First-principles data

We ran WC on Cu₂In (Cmcm) and found that its volume is 15 A^3/atom. When Sb4Te4SeS (P2/m) is calculated with MACE-MPA-0+D3(BJ) (machine-learned potential), the E_form is -0.2 eV/atom. When V4AuGa (Cmmm) is calculated with HSE06 (remark: without LO-TO splitting), the highest optical phonon frequency at Γ is 314 cm⁻¹. We ran MS2 on YZnGa (P6₃mc) (at 4 GPa) and found that its electronic DOS in a window of about ±0.2 eV centered on the Fermi energy is 0.177 states/eV per atom.